Simulation summary

crystal	symmetry	case	method	remark	result	lab value
InGaS2	P-3m1	sheet, 1 layer	HSE06@PBE	-	calculated smallest direct gap 2.948 eV	-
moissanite-6H (carborundum)	-	-	HSE06@PBE	-	calculated widest gap near the Fermi level 2.970 eV; calculated gap between filled and empty levels 2.970 eV	band gap 2.9 eV (6H)
Cd2 Mg1 Te3(11-20) slab	No. 156	9.3 Å thick	RPBE	doubtful: it includes the strain energy of another functional's geometry	surface energy 0.22 J/m²	-
Pt5 Si1 Tl1	No. 123	point defect Pb_Tl, at a (001) biaxial strain of +2.25% (ordered structure's axes), site fraction 1/4	PET-MAD-S 1.6 (machine-learned potential)	-	substitution energy -0.23 eV	-